NiTiGe [No. 62], +1% [010] uniaxial strain by MACE-MPA-0 (machine-learned potential) (remark: without LO-TO splitting) -> highest zone-center phonon 280 cm⁻¹
Ti3SbGa2N2 [No. 156] by DFT (PBEsol) -> volume 15 Å³ per atom
LaAgMgCd4 [P4/mmm] by r2SCAN meta-GGA -> volume 25 Å³ per atom
GeSiO4 [Cmmm], at 8 GPa by PET-OMAD-S (machine-learned potential) -> volume 8 Å³ per atom